compound & symmetry & case & theory & ρλ at constant λ [×10⁻¹⁶ Ω m²] \\
\hline
SrHg & No. 221 & r2SCAN structure & LAK & 13.7 \\